Relaxed structures from a DFT study of Si on P's site at the Ga core of the 90° Shockley partial in GaP (F-43m)

They can include metastable forms and reference structures, such as a clean host or a free molecule. Learned potentials proposed many of the starting structures, and made any amorphous part.

The defect in the dipole's cell (Ga288P287Si, charge -1), relaxed in r2SCAN:
576
Lattice="18.8726 -18.9398 0.0166 21.1277 18.9398 -0.0294 0 0 15.4207" pbc="T T T"
P 19.652 -16.181 0.038
Ga 21.847 -15.374 0.037
P 15.072 -13.032 0.031
P 21.745 -13.016 0.021
Ga 17.298 -12.235 0.028
Ga 23.931 -12.183 0.009
P 10.563 -9.879 0.033
P 17.275 -9.866 0.015
Ga 12.807 -9.078 0.013
Ga 19.502 -9.075 0.009
Ga 28.333 -6.006 0.001
Ga 8.319 -5.843 0.028
P 34.796 -3.584 0.039
P 8.31 -3.455 0.032
Ga 3.685 -2.758 0.036
P 36.688 -0.413 0.014
Ga 1.086 0.397 0.045
P 34.069 2.701 0.027
P 7.32 2.885 0.011
Ga 36.288 3.537 0.02
P 29.434 5.849 0.027
P 16.029 5.905 -0.012
P 22.682 5.922 -0.012
Ga 18.246 6.703 -0.015
Ga 24.93 6.702 -0.005
Ga 31.685 6.66 0.02
P 18.282 9.063 -0.005
P 24.97 9.075 -0.001
Ga 13.879 9.843 0.013
Ga 20.498 9.862 -0.007
Ga 27.212 9.873 0.014
P 20.47 12.224 -0.003
P 27.209 12.256 0.006
Ga 16.029 13.009 0.008
Ga 22.688 13.017 -0.002
P 22.594 15.379 -0.001
Ga 18.101 16.171 0.007
Ga 30.533 -2.888 0.114
P 3.35 -0.399 0.102
Ga 34.403 0.318 0.085
Ga 7.594 0.57 0.12
Ga 29.43 3.451 0.063
P 13.844 12.183 0.05
P 30.872 -0.661 0.376
P 14.409 -0.378 1.844
Ga 23.399 0.4 1.834
Ga 10.505 0.652 1.765
P 25.036 -12.943 1.932
Ga 20.641 -12.226 1.948
P 13.913 -9.889 1.948
P 20.609 -9.866 1.935
P 27.219 -9.834 1.911
Ga 16.153 -9.084 1.945
Ga 22.818 -9.064 1.931
Ga 29.446 -9.116 1.919
P 29.437 -6.791 1.915
P 16.197 -6.709 1.938
P 22.847 -6.71 1.921
Ga 11.728 -5.885 1.91
Ga 18.441 -5.92 1.927
Ga 25.062 -5.933 1.913
P 18.565 -3.554 1.922
P 25.149 -3.578 1.904
P 11.804 -3.519 1.855
Ga 20.813 -2.751 1.906
Ga 27.366 -2.826 1.898
Ga 14.099 -2.735 1.897
P 27.647 -0.47 1.856
P 21.121 -0.397 1.885
Ga 16.68 0.392 1.877
Ga 37.782 0.391 1.93
P 16.988 2.747 1.899
P 4.08 2.773 1.949
P 23.689 2.754 1.891
P 10.465 2.954 1.915
Ga 25.983 3.505 1.896
Ga 12.702 3.636 1.906
Ga 19.222 3.551 1.899
Ga 6.225 3.664 1.947
P 32.799 5.806 1.942
P 19.341 5.913 1.911
P 26.054 5.885 1.914
P 12.746 5.972 1.911
Ga 14.963 6.715 1.917
Ga 21.571 6.714 1.912
Ga 8.363 6.776 1.884
P 14.978 9.059 1.932
P 21.614 9.079 1.92
P 28.338 9.053 1.941
Ga 17.181 9.858 1.921
Ga 23.846 9.873 1.923
P 17.145 12.21 1.925
P 23.83 12.243 1.926
Ga 19.346 13.01 1.924
Ga 26.064 13.05 1.931
P 19.244 15.363 1.921
Ga 21.438 16.165 1.921
P 21.149 18.527 1.928
P 16.328 -16.184 1.966
Ga 18.536 -15.381 1.964
P 18.43 -13.02 1.952
Ga 13.912 -12.279 1.961
Ga 9.443 -9.05 1.961
P 9.46 -6.651 1.955
Ga 31.624 -5.974 2.009
P 4.873 -3.517 1.964
Ga 7.12 -2.687 1.975
Ga 33.732 -2.709 1.974
P 33.321 -0.42 2.008
Ga 4.488 0.424 2.006
P 30.506 2.616 2.024
Ga 32.862 3.379 1.97
Ga 28.317 6.655 1.958
P 31.582 -3.645 2.073
P 6.831 -0.31 2.139
Ga 29.871 0.303 2.196
P 11.262 -0.385 3.701
Ga 26.578 0.371 3.729
Ga 26.114 -9.09 3.844
P 26.118 -6.756 3.84
Ga 28.342 -6.071 3.838
Ga 21.768 -5.912 3.846
P 28.339 -3.758 3.814
P 21.883 -3.554 3.834
Ga 24.109 -2.765 3.826
Ga 10.729 -2.712 3.796
Ga 17.459 -2.747 3.843
P 17.731 -0.39 3.838
P 24.364 -0.409 3.807
Ga 13.492 0.405 3.849
Ga 20.014 0.404 3.813
Ga 34.568 0.355 3.763
P 27.072 2.701 3.85
P 13.726 2.768 3.821
P 20.318 2.759 3.821
Ga 15.941 3.552 3.835
Ga 22.573 3.552 3.817
P 16.035 5.91 3.843
P 22.685 5.92 3.833
P 9.45 6.066 3.825
Ga 18.251 6.703 3.84
Ga 24.933 6.703 3.836
Ga 11.675 6.76 3.843
P 11.672 9.091 3.842
P 18.282 9.061 3.845
P 24.975 9.081 3.846
Ga 20.497 9.86 3.848
P 19.655 -16.18 3.892
Ga 21.851 -15.375 3.898
P 15.086 -13.028 3.884
P 21.747 -13.018 3.877
Ga 17.309 -12.233 3.878
Ga 23.94 -12.205 3.877
P 10.561 -9.885 3.885
P 17.284 -9.868 3.867
P 23.907 -9.859 3.859
Ga 12.8 -9.064 3.874
Ga 19.508 -9.076 3.862
P 12.828 -6.676 3.862
P 19.546 -6.714 3.851
Ga 15.083 -5.89 3.861
Ga 8.341 -5.802 3.887
P 34.85 -3.594 3.862
P 15.178 -3.512 3.859
P 8.355 -3.382 3.9
Ga 3.661 -2.767 3.881
P 3.345 -0.403 3.886
P 36.813 -0.413 3.897
Ga 1.102 0.4 3.869
P 34.102 2.713 3.886
P 7.261 2.916 3.886
Ga 29.423 3.424 3.945
Ga 36.313 3.546 3.864
Ga 9.425 3.755 3.871
P 29.431 5.83 3.906
Ga 31.684 6.653 3.864
Ga 13.888 9.838 3.863
Ga 27.219 9.886 3.86
P 13.871 12.171 3.888
P 20.466 12.219 3.85
P 27.223 12.278 3.858
Ga 16.055 13.001 3.858
Ga 22.681 13.011 3.852
P 22.578 15.371 3.85
Ga 18.152 16.169 3.86
Ga 30.468 -2.902 4.016
Ga 7.73 0.621 4.183
P 29.916 -0.601 4.541
Ga 9.918 0.609 5.306
P 27.837 -0.596 5.466
Ga 27.363 -2.896 5.722
P 21.097 -0.394 5.74
P 33.53 -0.441 5.711
Ga 23.335 0.418 5.731
P 10.513 2.857 5.719
Ga 25.943 3.543 5.745
P 16.332 -16.184 5.827
Ga 18.541 -15.383 5.825
P 18.431 -13.021 5.809
P 25.034 -12.961 5.816
Ga 13.953 -12.237 5.808
Ga 20.642 -12.227 5.806
P 13.934 -9.864 5.796
P 20.611 -9.866 5.792
P 27.218 -9.824 5.779
Ga 9.442 -9.051 5.809
Ga 16.169 -9.072 5.791
Ga 22.819 -9.062 5.784
Ga 29.442 -9.098 5.788
P 29.442 -6.765 5.786
P 9.452 -6.652 5.813
P 16.21 -6.704 5.776
P 22.849 -6.709 5.774
Ga 31.65 -6.012 5.834
Ga 18.449 -5.916 5.774
Ga 25.066 -5.941 5.766
Ga 11.71 -5.847 5.794
P 4.812 -3.562 5.809
P 18.572 -3.553 5.759
P 25.144 -3.592 5.757
P 11.761 -3.45 5.797
Ga 33.765 -2.804 5.783
Ga 7.025 -2.71 5.813
Ga 14.08 -2.692 5.807
Ga 20.813 -2.749 5.757
Ga 16.659 0.402 5.798
Ga 37.862 0.404 5.801
P 4.057 2.769 5.818
P 17.011 2.756 5.762
P 23.664 2.768 5.753
Ga 32.954 3.526 5.808
Ga 6.221 3.632 5.833
Ga 12.718 3.601 5.76
Ga 19.24 3.551 5.754
P 12.752 5.948 5.756
P 19.349 5.915 5.766
P 26.039 5.911 5.771
P 32.848 5.899 5.797
Ga 14.964 6.714 5.775
Ga 21.576 6.707 5.763
Ga 28.301 6.678 5.804
Ga 8.355 6.782 5.767
P 14.981 9.059 5.787
P 21.611 9.07 5.774
P 28.331 9.066 5.792
Ga 17.189 9.848 5.775
Ga 23.84 9.855 5.776
P 17.161 12.196 5.776
P 23.81 12.22 5.78
Ga 19.359 13.007 5.785
Ga 26.036 13.016 5.782
P 19.264 15.362 5.787
Ga 21.459 16.17 5.791
P 21.229 18.538 5.809
P 31.623 -3.675 5.89
P 6.484 -0.39 5.901
P 14.364 -0.333 5.894
Ga 4.299 0.401 5.863
P 30.709 2.684 5.892
Ga 31.353 0.381 6.13
P 9.768 -0.39 7.444
Ga 26.829 0.383 7.51
Ga 10.41 -2.688 7.639
P 24.508 -0.397 7.589
Ga 34.559 0.352 7.63
P 27.106 2.731 7.645
P 15.081 -13.03 7.74
P 21.751 -13.009 7.736
Ga 17.308 -12.233 7.736
Ga 23.938 -12.172 7.728
P 10.56 -9.87 7.742
P 17.282 -9.866 7.721
P 23.921 -9.824 7.714
Ga 12.804 -9.071 7.721
Ga 19.508 -9.072 7.717
Ga 26.132 -9.038 7.702
P 12.847 -6.691 7.698
P 19.547 -6.707 7.704
P 26.161 -6.692 7.699
Ga 8.269 -5.891 7.741
Ga 15.102 -5.913 7.704
Ga 21.772 -5.905 7.699
Ga 28.386 -5.947 7.707
P 15.227 -3.55 7.687
P 28.45 -3.585 7.691
P 34.847 -3.634 7.711
P 8.184 -3.526 7.747
P 21.892 -3.541 7.684
Ga 17.492 -2.759 7.689
Ga 24.123 -2.744 7.672
P 17.818 -0.407 7.672
P 36.786 -0.42 7.718
Ga 20.047 0.409 7.667
P 34.094 2.703 7.738
P 7.331 2.782 7.722
P 20.324 2.764 7.686
P 13.814 2.892 7.694
Ga 36.319 3.545 7.729
Ga 16.004 3.618 7.692
Ga 22.571 3.563 7.683
Ga 9.483 3.656 7.66
P 22.678 5.923 7.697
P 29.432 5.853 7.729
P 9.457 5.993 7.67
P 16.073 5.959 7.7
Ga 11.672 6.731 7.683
Ga 18.279 6.733 7.697
Ga 24.924 6.697 7.703
Ga 31.681 6.672 7.718
P 11.672 9.064 7.686
P 18.297 9.084 7.707
P 24.957 9.065 7.709
Ga 13.883 9.831 7.718
Ga 20.51 9.869 7.706
Ga 27.196 9.853 7.721
P 20.475 12.225 7.714
P 27.171 12.225 7.716
Ga 16.059 12.963 7.704
Ga 22.69 13.013 7.715
P 22.588 15.372 7.722
Ga 18.144 16.151 7.714
P 19.654 -16.18 7.76
Ga 21.844 -15.371 7.758
Ga 3.673 -2.763 7.757
P 3.349 -0.405 7.838
Ga 1.114 0.4 7.796
Ga 7.576 0.395 7.814
Ga 29.43 3.458 7.757
P 13.859 12.172 7.751
Ga 30.681 -2.883 7.88
Ga 13.373 0.593 7.898
P 31.286 -0.594 8.393
Ga 11.17 0.598 9.006
P 33.315 -0.591 9.399
P 11.783 -3.442 9.508
P 27.664 -0.455 9.504
Ga 23.401 0.409 9.539
P 25.04 -12.971 9.636
P 13.916 -9.892 9.648
P 20.612 -9.861 9.645
P 27.214 -9.835 9.619
Ga 16.157 -9.088 9.648
Ga 22.821 -9.054 9.64
Ga 29.44 -9.124 9.624
P 29.434 -6.797 9.624
P 16.204 -6.715 9.636
P 22.853 -6.699 9.627
Ga 18.445 -5.921 9.631
Ga 25.07 -5.919 9.621
Ga 11.719 -5.834 9.593
P 18.574 -3.554 9.621
P 25.158 -3.561 9.603
Ga 27.379 -2.815 9.605
Ga 14.129 -2.709 9.593
Ga 20.817 -2.745 9.609
P 14.639 -0.39 9.62
P 21.133 -0.391 9.586
Ga 16.83 0.399 9.624
P 10.553 2.842 9.551
P 17.037 2.764 9.618
P 23.688 2.761 9.601
Ga 25.98 3.511 9.606
Ga 6.236 3.621 9.621
Ga 19.252 3.564 9.621
Ga 12.717 3.681 9.599
P 32.793 5.822 9.641
P 19.357 5.925 9.627
P 26.053 5.89 9.623
P 12.766 6.005 9.623
Ga 14.982 6.73 9.628
Ga 21.581 6.718 9.629
Ga 8.357 6.774 9.584
P 14.989 9.069 9.643
P 21.616 9.08 9.637
P 28.337 9.06 9.648
Ga 17.192 9.862 9.638
Ga 23.845 9.868 9.639
P 17.152 12.212 9.648
P 23.822 12.234 9.645
Ga 19.354 13.008 9.643
P 19.248 15.364 9.649
Ga 21.444 16.166 9.649
P 16.335 -16.181 9.684
Ga 18.545 -15.378 9.684
P 18.431 -13.018 9.666
Ga 13.914 -12.278 9.663
Ga 20.642 -12.223 9.66
Ga 9.444 -9.041 9.672
P 9.459 -6.641 9.66
Ga 31.635 -6.051 9.724
P 4.845 -3.537 9.688
Ga 33.758 -2.909 9.651
Ga 7.074 -2.695 9.721
Ga 4.476 0.41 9.747
Ga 37.781 0.399 9.668
P 30.482 2.647 9.739
P 4.077 2.763 9.663
Ga 32.84 3.411 9.652
Ga 28.313 6.666 9.662
Ga 26.052 13.035 9.651
P 21.15 18.529 9.674
P 31.594 -3.722 9.831
P 6.755 -0.335 9.871
Ga 29.834 0.346 9.972
P 11.332 -0.346 11.204
Ga 26.601 0.364 11.427
P 26.11 -6.759 11.548
P 12.833 -6.675 11.532
P 28.322 -3.767 11.52
P 21.88 -3.55 11.539
P 15.203 -3.534 11.544
Ga 17.482 -2.752 11.547
Ga 24.106 -2.759 11.529
Ga 10.781 -2.649 11.492
P 24.376 -0.404 11.505
P 36.613 -0.418 11.526
Ga 13.541 0.38 11.522
Ga 20.081 0.405 11.546
Ga 34.304 0.368 11.527
P 13.739 2.764 11.51
P 20.334 2.763 11.547
Ga 15.944 3.553 11.537
Ga 22.585 3.556 11.539
Ga 9.463 3.704 11.47
P 9.46 6.031 11.499
Ga 11.671 6.764 11.541
P 19.659 -16.181 11.612
Ga 21.856 -15.378 11.605
P 15.069 -13.039 11.591
P 21.746 -13.02 11.588
Ga 17.298 -12.241 11.588
Ga 23.94 -12.21 11.569
P 10.562 -9.88 11.592
P 17.277 -9.874 11.576
P 23.903 -9.863 11.564
Ga 12.801 -9.061 11.566
Ga 19.502 -9.079 11.571
Ga 26.11 -9.094 11.552
P 19.543 -6.715 11.559
Ga 28.335 -6.081 11.55
Ga 15.093 -5.903 11.559
Ga 21.765 -5.911 11.553
Ga 8.354 -5.785 11.597
P 34.824 -3.599 11.616
P 8.388 -3.366 11.604
Ga 3.666 -2.766 11.611
P 3.358 -0.402 11.646
P 17.831 -0.401 11.578
Ga 1.103 0.398 11.619
P 27.069 2.704 11.557
P 34.052 2.725 11.568
P 7.288 2.892 11.565
Ga 36.298 3.534 11.567
P 16.043 5.913 11.555
P 22.692 5.923 11.551
P 29.421 5.857 11.613
Ga 18.255 6.708 11.554
Ga 24.94 6.706 11.553
Ga 31.68 6.66 11.576
P 11.667 9.09 11.55
P 18.284 9.067 11.565
P 24.982 9.083 11.561
Ga 13.89 9.815 11.578
Ga 20.499 9.863 11.565
Ga 27.225 9.892 11.573
P 13.87 12.143 11.615
P 20.466 12.223 11.573
P 27.235 12.284 11.57
Ga 16.046 12.987 11.582
Ga 22.682 13.013 11.572
P 22.58 15.374 11.578
Ga 18.119 16.167 11.568
Ga 30.447 -2.921 11.746
Ga 29.4 3.467 11.66
Ga 7.79 0.596 11.834
P 29.859 -0.613 12.18
Ga 10.018 0.617 12.873
P 27.817 -0.621 13.177
Ga 27.333 -2.925 13.437
P 10.501 2.887 13.377
Ga 12.698 3.612 13.421
Ga 8.368 6.76 13.444
P 16.303 -16.186 13.531
Ga 18.524 -15.391 13.531
P 18.418 -13.027 13.52
P 25.037 -12.953 13.51
Ga 13.945 -12.236 13.52
Ga 20.632 -12.233 13.513
P 13.929 -9.861 13.499
P 20.6 -9.872 13.501
P 27.216 -9.845 13.479
Ga 16.166 -9.075 13.502
Ga 22.81 -9.071 13.49
Ga 29.436 -9.111 13.496
Ga 9.447 -9.049 13.523
P 29.422 -6.785 13.5
P 16.207 -6.708 13.487
P 22.835 -6.718 13.482
P 9.469 -6.649 13.518
Ga 25.051 -5.954 13.476
Ga 31.629 -6.032 13.547
Ga 11.735 -5.876 13.475
Ga 18.448 -5.92 13.486
P 18.575 -3.558 13.475
P 25.115 -3.603 13.461
P 4.858 -3.541 13.525
P 11.811 -3.508 13.461
Ga 20.82 -2.752 13.473
Ga 33.693 -2.788 13.534
Ga 7.096 -2.709 13.538
Ga 14.105 -2.745 13.486
P 14.431 -0.389 13.531
P 21.13 -0.399 13.478
P 33.377 -0.434 13.489
Ga 16.707 0.396 13.495
Ga 23.37 0.411 13.459
Ga 37.709 0.387 13.489
P 4.08 2.771 13.523
P 16.995 2.75 13.475
P 23.673 2.764 13.472
Ga 19.232 3.549 13.473
Ga 25.95 3.536 13.468
Ga 32.918 3.522 13.533
Ga 6.233 3.651 13.486
P 19.346 5.913 13.48
P 26.045 5.907 13.487
P 32.842 5.896 13.503
P 12.751 5.956 13.457
Ga 14.962 6.711 13.482
Ga 21.577 6.708 13.479
Ga 28.303 6.685 13.527
P 14.98 9.055 13.508
P 21.616 9.072 13.487
P 28.335 9.073 13.507
Ga 17.182 9.857 13.493
Ga 23.847 9.862 13.489
P 17.145 12.21 13.508
P 23.826 12.23 13.493
Ga 19.344 13.018 13.497
Ga 26.057 13.032 13.495
P 19.236 15.378 13.502
Ga 21.435 16.175 13.5
P 21.126 18.537 13.496
P 31.576 -3.71 13.607
P 6.622 -0.369 13.648
Ga 4.38 0.412 13.596
P 30.669 2.719 13.582
Ga 31.153 0.402 13.818
Si 10.681 -0.31 15.055
P 24.532 -0.408 15.319
Ga 26.869 0.362 15.255
Ga 9.496 3.687 15.331
P 23.904 -9.842 15.42
Ga 26.116 -9.078 15.406
P 12.848 -6.701 15.409
P 19.541 -6.71 15.419
P 26.121 -6.742 15.407
Ga 15.101 -5.92 15.42
Ga 21.767 -5.912 15.413
P 28.354 -3.681 15.396
P 15.222 -3.556 15.408
P 21.889 -3.549 15.402
Ga 17.487 -2.767 15.405
Ga 24.122 -2.751 15.392
Ga 10.619 -2.679 15.37
P 17.794 -0.413 15.403
Ga 20.037 0.402 15.392
Ga 13.191 0.464 15.368
P 27.114 2.718 15.364
P 13.681 2.791 15.381
P 20.318 2.758 15.399
Ga 15.917 3.546 15.397
Ga 22.57 3.559 15.398
P 9.461 6.014 15.375
Ga 11.679 6.734 15.388
P 11.673 9.065 15.399
